C diffusion in bulk bcc Ta
functional: DFT (PBEsol)
remark: the same calculation in r2SCAN missed its lab check
ΔE$_{sub}$ of C relative to the most stable C state there: 3.04 eV
relative energy of interstitial C, referenced to the most stable C state there: 0.00 eV

intragranular diffusion of C in bulk Cu
functional: rev-vdW-DF2
remark: the same calculation in r2SCAN missed its lab check
ΔE$_{sub}$ of C relative to the most stable C state there: 1.00 eV
relative energy of interstitial C, referenced to the most stable C state there: 0.00 eV

C diffusion along the coincidence interface of Mo(110) with TiN(001), 12:10 surface unit cells, twist angle 26.2°, in-plane strain in TiN of -1.9% and -4.1%
functional: RPBE
remark: the same calculation in r2SCAN missed its lab check; an idealized interface
ΔE$_{sub}$ of C relative to the most stable C state there: 1.45 eV
relative energy of interstitial C, referenced to the most stable C state there: 0.00 eV